Computed values

Q: What does HSE06 give for Fe3Al4 (C2/m)?
A: The magnetization M is 0.93 μB/atom.

Task: estimate the r2SCAN result for CdCoO2 (P4/mmm).
Answer: magnetization M 0.75 μB/atom

Q: What does PBEsol+SOC give for the (100) surface plane of β-RbCrCl3 (C2/m) (6.0 Å thick film) (remark: not the ground state)?
A: The magnetization M is 0.80 μB/atom.

Task: estimate the TM result for PuZnGa (Imma).
Answer: magnetization M 1.78 μB/atom

Task: estimate the optB86b-vdW result for an atomically thin sheet of Mn2Ga2Se5 (P-3m1) (2 monolayers) (remark: not the ground state).
Answer: magnetization M 1.05 μB/atom

Task: estimate the LDA result for the (10-10) surface of RhCo2NiAl4 (R-3m) (3.5 Å film).
Answer: magnetization M 0.01 μB/atom

Q: What does r2SCAN give for the (100) surface plane of Pt8Ni (I4/mmm) (8.2 Å thick film) (remark: doubtful)?
A: The magnetization M is 0.40 μB/atom.

Q: What does PBEsol give for the (100) surface plane of Ir2NiO6 (P42/mnm) (8.9 Å thick film)?
A: The magnetization M is 0.02 μB/atom.

Task: estimate the r2SCAN result for the (110) surface plane of Co4PtAl5 (P4/mmm) (7.9 Å thick film).
Answer: magnetization M 0.31 μB/atom

Q: What does PBEsol+SOC give for PdCo2NiGe2 (P3m1)?
A: The magnetization M is 0.06 μB/atom.

Q: What does r2SCAN+rVV10 give for Sr2FeO3 (Immm)?
A: The magnetization M is 0.66 μB/atom.

Q: What does LDA give for a (001) film of NiAu2 (about 13 Å thick, with Ag for the outermost Au)?
A: The magnetization M is 0.06 μB/atom.

Task: estimate the HSE06 result for the (10-10) surface plane of Mn2Co3Ge (P-3m1) (10.4 Å thick film).
Answer: magnetization M 1.92 μB/atom

Task: estimate the r2SCAN result for the (11-20) surface plane of Co2Ag3Cu (P3m1) (6.7 Å thick film).
Answer: magnetization M 0.65 μB/atom

Q: What does HSEsol give for the (100) surface plane of Ir2CoNi (I-4m2) (3.6 Å thick film)?
A: The magnetization M is 0.95 μB/atom.

Q: What does HSE12s give for TaMnGe (P-62m) (remark: doubtful: the result may owe much to the strain of another method's geometry)?
A: The magnetization M is 1.12 μB/atom.

Q: What does BEEF-vdW give for IrNi6Cu (Fmmm)?
A: The magnetization M is 0.50 μB/atom.

Q: What does r2SCAN give for the (0001) surface of Fe2Ga3 (P-3m1) (9.8 Å film)?
A: The magnetization M is 0.99 μB/atom.

Q: What does PBEsol give for VIr2 (I41/amd)?
A: The magnetization M is 0.04 μB/atom.

Q: What does PBEsol give for the (110) surface of TaMn2Ge (Fm-3m) (6.2 Å film)?
A: The magnetization M is 0.67 μB/atom.

Q: What does PBEsol give for the (100) surface plane of MnAg3S4 (I-42m) (8.4 Å thick film)?
A: The magnetization M is 0.25 μB/atom.

Task: estimate the r2SCAN result for the (100) surface plane of Mn2ZrWO8 (Cmmm) (9.7 Å thick film) (remark: not the ground state).
Answer: magnetization M 0.67 μB/atom

Q: What does r2SCAN give for the (100) surface plane of orthorhombic CaVO3 (Pnma) (8.0 Å thick film)?
A: The magnetization M is 0.20 μB/atom.

Q: What does HISS give for a (110) film of YSc2Cu (about 8 Å thick (on the ordered crystal's own axes), with Hf for the outermost Sc)?
A: The magnetization M is 0.02 μB/atom.